First-principles data

Crystal; System; Theory; Remark; Energy of segregation from the most favorable bulk Cu site (negative for exothermic segregation) [eV]
high-Σ asymmetric grain boundary in fcc Cu (Σ75, 52.2°, planes (3 -4 0)/(2 -11 10)) with interstitial H; site ranked 3 of 151 by stability with a machine-learned interatomic potential (1 = most stable), 1.04 solute atoms/nm²; PBEsol; "not checked against measurements; may depend on the cell's size"; -0.20